| crystal | symmetry | system | method | result |
|---|---|---|---|---|
| InGaAsSb | R3m | - | DFT-PBE | average DOS within approximately ±0.4 eV of the Fermi level 0.117 states/eV per atom |
| Fe3CoPdNi intermetallic | Cm, #8 | (010) slab, 5.4 Å film | DFT-PBEsol | work function Φ 4.76 eV |